Computed values

Calculations on the (110) In2AsSb surface (Pmc2_1, orthorhombic) (7.7 Å thick layer) with HSEsol yield an electron affinity of 3.85 eV. With PET-MAD-S 1.6 (machine-learned potential), we obtain for Ru2Ba2AsPF2 (Imma, orthorhombic) a bulk modulus of 70 GPa. Calculations on a Mo-for-Pt substitution (next to 5 Se and 1 Te) in Pt2Ti2Se7Te (Pm, monoclinic) (1-in-4 replacement) with DFT (r2SCAN) (remark: doubtful: it includes the strain energy of another functional's geometry) yield a substitution energy of 0.58 eV. Calculations on Pb substituting for Si in Pt2Si (I4/mmm) (1 in 8) with mBEEF (remark: doubtful: it includes the strain energy of another functional's geometry) yield a substitution energy of 3.43 eV.